r2SCAN+U and HSE06 predicts that NiTa2Te2O10 (space group P-1) has a frequency of the strongest IR mode of 622 cm^-1, an infrared intensity IIR of the strongest IR-active phonon of 1952 km/mol, a ΣI_IR of 16646 km/mol and a maximum polar-mode LO frequency ωLO of 881 cm^-1.
r2SCAN+U and HSE06 gives NiSnTeO6 (space group P-31c) a frequency of the strongest IR mode of 498 cm^-1, an infrared intensity IIR of the strongest IR-active phonon of 1437 km/mol, a ΣI_IR of 6276 km/mol and a maximum polar-mode LO frequency ωLO of 770 cm^-1.